Computed values

r²SCAN+rVV10 gives Ba3In2N2 [Cmcm] a density of 5.47 g/cm³, an energy above competing phases of 61 meV/atom, a cohesive energy of 3.70 eV/atom and a states at Fermi level of 0.61 per eV per atom.
rev-vdW-DF2 gives TiCaCl₆ [R3̄] a density of 2.54 g/cm³ and an energy above competing phases of 40 meV/atom.
DFT (PBE) gives Th₂LaSbO₄ [P4/mmm] a density of 8.58 g/cm³, an energy above competing phases of 86 meV/atom and a cohesive energy of 7.14 eV/atom.
DFT (r2SCAN) gives ZnNiGd [P6̄2m] a density of 8.71 g/cm³, an energy above competing phases of 5 meV/atom, a cohesive energy of 3.76 eV/atom and a states at Fermi level of 0.69 per eV per atom.
DFT (r2SCAN) predicts that Cr₃GeC [Cmcm] has a density of 6.77 g/cm³, an energy above competing phases of -6 meV/atom, a cohesive energy of 4.43 eV/atom and a states at Fermi level of 0.45 per eV per atom.
r²SCAN+rVV10 gives 1T-SiTe₂ [P3̄m1] a density of 5.62 g/cm³, an energy above competing phases of 122 meV/atom, a cohesive energy of 3.24 eV/atom and a states at Fermi level of 0.49 per eV per atom. As measured, SiTe2 (phase not stated) has a density of 4.39 g/cm³.
rev-vdW-DF2 gives CuLi₃O₂ [Pn3̄m] a density of 3.52 g/cm³.
DFT (r2SCAN) gives Tm₂SiO₅ [C2/c] a density of 7.25 g/cm³ and an energy above competing phases of -25 meV/atom.
DFT (r2SCAN) gives Mo₂ZrO₈ [P3̄m1] a density of 3.71 g/cm³, an energy above competing phases of 6 meV/atom and a cohesive energy of 6.14 eV/atom. Experimentally, Mo2ZrO8 (phase not stated) has a density of 3.9 g/cm³.
r²SCAN+rVV10 predicts that YBr₂F [P6₃/mmc] has a density of 4.69 g/cm³, an energy above competing phases of -10 meV/atom and a cohesive energy of 4.99 eV/atom.
rev-vdW-DF2 gives TmTe₃ [Cmcm] a density of 7.81 g/cm³, an energy above competing phases of -18 meV/atom and a states at Fermi level of 0.25 per eV per atom.
r²SCAN+rVV10 gives BaNaSb [Pnma] a density of 4.52 g/cm³, an energy above competing phases of -77 meV/atom and a cohesive energy of 3.12 eV/atom.
DFT (r2SCAN) gives NbBS [R-3m] a density of 5.16 g/cm³, a cohesive energy of 6.23 eV/atom and a states at Fermi level of 0.19 per eV per atom.
rev-vdW-DF2 predicts that PbIO₂Cl [I4mm] has a density of 6.56 g/cm³ and a states at Fermi level of 0.024 per eV per atom.
DFT (r2SCAN) predicts that Al₆ThNdLa [P6̄m2] has a density of 5.14 g/cm³, an energy above competing phases of 25 meV/atom and a states at Fermi level of 0.43 per eV per atom.
DFT (r2SCAN) gives Co2Ni3Al4 [P-31m] a density of 6.35 g/cm³, an energy above competing phases of 33 meV/atom, a cohesive energy of 4.74 eV/atom and a states at Fermi level of 0.42 per eV per atom.
r²SCAN+rVV10 gives ThO [P4/nmm] a density of 9.00 g/cm³ and a cohesive energy of 7.43 eV/atom.
r²SCAN+rVV10 gives ZrTeI [Pmmn] a density of 6.05 g/cm³, a cohesive energy of 4.38 eV/atom and a states at Fermi level of 0.456 per eV per atom.
DFT (r2SCAN) gives Pd8Ag2As [P4/mmm] a density of 10.94 g/cm³, an energy above competing phases of 11 meV/atom, a cohesive energy of 3.93 eV/atom and a states at Fermi level of 0.78 per eV per atom.
r²SCAN+rVV10 predicts that CaPtBi [F-43m] has a density of 9.73 g/cm³, a cohesive energy of 4.44 eV/atom and a states at Fermi level of 0.633 per eV per atom.
r²SCAN+rVV10 gives TiCs₂I₆ [Fm3̄m] a density of 4.79 g/cm³, an energy above competing phases of -60 meV/atom and a cohesive energy of 3.02 eV/atom.
DFT (r2SCAN) predicts that CuLaSrO₄ [I4mm] (without spin polarization) has a density of 6.41 g/cm³, a cohesive energy of 5.47 eV/atom and a states at Fermi level of 0.252 per eV per atom.
DFT (PBEsol) predicts that ErCuHg2 [F-43m] has a density of 13.61 g/cm³ and a states at Fermi level of 0.34 per eV per atom.
DFT (r2SCAN) predicts that HfCu2Si2 [Cmcm] has a density of 8.39 g/cm³, an energy above competing phases of 52 meV/atom, a cohesive energy of 5.06 eV/atom and a states at Fermi level of 0.30 per eV per atom.